We ran rev-vdW-DF2//r2SCAN+rVV10 on the reaction O-H* + MgCp2 → O-Mg(C5H5)* + CpH (first ligand exchange) on hydroxylated (010) surface of β-Ga2O3 with terminal and bridging OH densities of 5.8 and 5.8 nm⁻², respectively (1.37 nm² simulation cell) (remark: not checked against measurements) and found that its E_ads before reaction (negative = bound) is -1.42 eV, its reaction energy from separated reactants to separated products is -1.24 eV, its reaction energy at the most stable site found, from separated reactants to separated products is -1.80 eV, its reaction energy from separated reactants to adsorbed products, before desorption is -1.84 eV and its desorption energy of the gaseous product is 0.59 eV. We ran r2SCAN on an In atom (bonded to 5 O and 1 H; to 5 O without the defect; 2.03 Å from the defect) at interstitial H (charge -1; as H on metal; nearest metals In at 1.8 Å, In at 2.0 Å, Ga at 2.1 Å, In at 2.6 Å and In at 3.5 Å) in amorphous 4:2:3 indium-gallium-zinc oxide (remark: such values missed their lab check, which had only other elements; a learned potential made the glass; usually not the lowest form at this charge) and found that its ¹¹⁵In quadrupole coupling C_Q (eQV_zz/h) is 141 MHz and its electric field gradient asymmetry parameter is 0.19.